Calculated properties

When a 2D sheet of TlBeSbCl6 in P3 (2-layer-thick film) is calculated with r2SCAN+rVV10, the hole mass (harmonic mean over directions) is 4.405 m_e.